Computed values

Ba2CaBN3 (space group P4/mmm) by DFT-r2SCAN => formation energy -1.01 eV per atom
NaBeAsO4 (space group R-3m) by r²SCAN+rVV10 => formation energy -2.05 eV per atom